At the rev-vdW-DF2 level, Cu5 Pt1 (space group #166) shows a computed electronic band gap of 0.0 eV.

At the GGA-PBE level, chalcopyrite NaPN2 (space group #122) (-2.4% biaxial strain in the (001) plane, other dimensions held) shows a computed electronic band gap of 4.6 eV.

According to PBE+D3(BJ), Hf1 S1 Se1 (space group #156) (+1.5% shear strain between [0001] and [1-100]) has a computed electronic band gap of 0.5 eV.

According to GGA-PBE, Ba1 H6 Pb1 (space group #166) has a computed electronic band gap of 0.0 eV.

According to HSEsol, tetragonal LaOCl has a computed electronic band gap of 5.7 eV.

According to PBEsol+SOC, ordered Ta0.5Nb0.5Si0.75Ge0.25 (space group #6) (-1.5% biaxial strain in the (001) plane) has a computed electronic band gap of 0.0 eV.

According to GGA-PBE, ordered GaP0.2As0.2Sb0.6 (space group #160) has a computed electronic band gap of 0.0 eV.

At the vdW-DF-C09 level, C1 Ge4 Si4 Ta1 (space group #44) shows a computed electronic band gap of 0.0 eV.

According to GGA-PBE, Co3 Ge1 Ru1 Si3 (space group #146) (+1.6% uniaxial strain along [11-20], other dimensions held) has a computed electronic band gap of 0.0 eV.

According to HSE03, Ba2HfRuO6 (space group P4/mmm) (+1.6% biaxial strain in the (001) plane, other dimensions held) (remark: not the ground state) has a computed electronic band gap of 0.0 eV.

At the HSE06@PBE level, In6 S3 Se2 Te1 (space group #8) (-3.6% uniaxial strain along [100], other dimensions held) shows a computed electronic band gap of 1.3 eV.

According to GGA-PBEsol, Ag1 F4 Li1 (space group #14) (+1.5% uniaxial strain along [100]) has a computed electronic band gap of 1.6 eV.

At the GGA-PBE level, YScIn2N4 (space group Cm) (-2% biaxial strain in the (100) plane) shows a computed electronic band gap of 1.2 eV.

At the PBE+D3 level, w-AlN (+0.8% biaxial strain in the (11-20) plane) shows a computed electronic band gap of 4.2 eV. In the lab, unstrained AlN (adamantine, P63mc) shows a band gap of 6.2 eV (300 K).

According to PBE+D3(BJ), B3 AlSb has a computed electronic band gap of 1.2 eV. Experiment gives it a band gap of 1.62 eV (cubic, 298 K).

According to HSE06@PBE, Hf2 O6 Zr1 (space group #139) (at 12 GPa) has a computed electronic band gap of 5.6 eV.